Simulation summary

CeBr$_{2}$Cl (P2$_{1}$/m); r2SCAN+U; conduction-band effective mass along b 29 m0
CeLi2Rb2Se4 (C2/m); r2SCAN+rVV10; conduction-band effective mass along b 22 m0
Hg2Cd2ZnTe5 (I-4m2); r2SCAN+rVV10; conduction-band effective mass parallel to the ab plane 0.054 m0; electron mass parallel to the c-axis 0.063 m0
NaLa$_{2}$TaO$_{6}$ (P2$_{1}$/c); r2SCAN; conduction-band effective mass along b 1.9 m0; effective electron mass at 23° to the [101] direction 4.4 m0; effective electron mass at 12° to the [10$\bar{1}$] direction 11 m0
LaAlO$_{3}$ (lanthanum aluminium oxide) (I4/mcm); r2SCAN; conduction-band effective mass parallel to the ab plane 0.63 m0; electron mass parallel to the c-axis 0.54 m0
C18H14Cl4N2O6 (P-1); r2SCAN+rVV10; a-axis electron effective mass 20 m0
YAl$_{2}$N$_{3}$ (Cmc2$_{1}$); r2SCAN; electron mass parallel to the c-axis 0.44 m0; conduction-band effective mass along b 0.58 m0; a-axis electron effective mass 1.4 m0
ordered W$_{0.5}$Mo$_{0.5}$Se$_{2}$ (P$\bar{6}$m2); r2SCAN+rVV10; conduction-band effective mass parallel to the ab plane 0.65 m0; electron mass parallel to the c-axis 0.95 m0
C13H18ClNO2 (P-1); r2SCAN+rVV10; electron effective mass along a direction 12° from [100] 2.4 m0; electron effective mass along a direction 12° from [001] 8.2 m0
TmBi$_{2}$O$_{4}$Br (P4/mmm); r2SCAN; conduction-band effective mass parallel to the ab plane 0.22 m0; electron mass parallel to the c-axis 0.45 m0
BaNd$_{2}$Sc$_{2}$O$_{7}$ (P4$_{2}$/mnm); r2SCAN; conduction-band effective mass parallel to the ab plane 0.56 m0; electron mass parallel to the c-axis 16 m0
Tb3CoGaS7 (P63); r2SCAN; conduction-band effective mass parallel to the ab plane 27 m0; electron mass parallel to the c-axis 3.1 m0
BaCrSe$_{2}$F (P2$_{1}$/m); r2SCAN; conduction-band effective mass along b 0.45 m0; electron mass parallel to the c-axis 1.2 m0; electron effective mass perpendicular to the bc plane 13 m0
Sr$_{4}$N$_{2}$IBr (R$\bar{3}$m); r2SCAN+rVV10; conduction-band effective mass parallel to the ab plane 0.50 m0; electron mass parallel to the c-axis 0.57 m0
C$_{5}$H$_{7}$N$_{3}$OS (P$\bar{1}$); r2SCAN+rVV10; electron effective mass along a direction 8° from [001] 3.1 m0; m$_{e}$* at 11° from the (100) plane normal 14 m0; electron effective mass at 10° from the b axis 28 m0
RbNb$_{2}$PS$_{10}$ (Pc); r2SCAN; m$_{e}$* at 5° from the ab-plane normal 6.0 m0; electron effective mass along a direction 5° from [100] 6.5 m0; conduction-band effective mass along b 15 m0
CuPH2Se4 (P1); r2SCAN; effective electron mass at 18° to the [1$\bar{1}$$\bar{1}$] direction 1.0 m0; effective electron mass at 17° to the [111] direction 1.6 m0; effective electron mass at 8° to the [01$\bar{1}$] direction 2.4 m0
KGaH$_{4}$ (potassium tetrahydrogallate) (Pnma); r2SCAN; a-axis electron effective mass 0.80 m0; electron mass parallel to the c-axis 1.4 m0; conduction-band effective mass along b 1.9 m0
Y2MnCrO6 (P21/c); r2SCAN+U; electron mass parallel to the c-axis 5.8 m0; conduction-band effective mass along b 6.0 m0; a-axis electron effective mass 26 m0
ScPuCl$_{6}$ (C2/m); r2SCAN+rVV10; electron effective mass along [10$\bar{1}$] 3.3 m0
NdCuOSe (P4/nmm); r2SCAN; conduction-band effective mass parallel to the ab plane 0.28 m0; electron mass parallel to the c-axis 0.42 m0
KNaSnS$_{3}$ (Cmcm); r2SCAN+rVV10; a-axis electron effective mass 0.21 m0; electron mass parallel to the c-axis 0.64 m0; conduction-band effective mass along b 0.84 m0
BeCrSnF$_{6}$ (P1); r2SCAN+U+rVV10; effective electron mass at 16° to the [1$\bar{1}$0] direction 1.4 m0; m$_{e}$* at 22° from the ab-plane normal 2.0 m0; effective electron mass at 15° to the [110] direction 5.4 m0
Ag$_{2}$SiTe$_{3}$ (P2$_{1}$/c); r2SCAN+rVV10; conduction-band effective mass along b 0.41 m0; electron effective mass along a direction 5° from [100] 0.45 m0; m$_{e}$* at 5° from the ab-plane normal 1.3 m0
CoFeRhO$_{4}$ (P4$_{1}$22); r2SCAN+U; electron mass parallel to the c-axis 14 m0
C7H4BrN (P21/c); r2SCAN+rVV10; effective electron mass at 8° to the [10$\bar{1}$] direction 2.3 m0; m$_{e}$* at 21° from the (100) plane normal 5.2 m0; conduction-band effective mass along b 6.4 m0
FrTlF$_{2}$ (C2/m); r2SCAN; conduction-band effective mass along b 0.51 m0; a-axis electron effective mass 0.63 m0; effective electron mass along c* 0.89 m0
O6RuSbSr2 (P2_1/c); r2SCAN; electron effective mass along a direction 10° from [001] 2.9 m0; conduction-band effective mass along b 9.7 m0; m$_{e}$* at 10° from the (100) plane normal 10 m0
Bi$_{4}$O$_{7}$ (P$\bar{1}$); r2SCAN; electron effective mass along a direction 11° from [001] 0.73 m0; m$_{e}$* at 33° from the (100) plane normal 1.4 m0; electron effective mass at 32° from the b axis 3.0 m0
C$_{15}$H$_{12}$N$_{2}$O$_{2}$S (P2$_{1}$); r2SCAN+rVV10; a-axis electron effective mass 5.8 m0; conduction-band effective mass along b 11 m0
Na$_{4}$Nd$_{3}$TmS$_{8}$ (R$\bar{3}$m); r2SCAN; conduction-band effective mass parallel to the ab plane 0.55 m0; electron mass parallel to the c-axis 0.90 m0
NaTl$_{2}$InBr$_{4}$ (P2/m); r2SCAN+rVV10; conduction-band effective mass along b 0.30 m0; electron effective mass along [101] 0.32 m0; electron effective mass along [10$\bar{1}$] 0.49 m0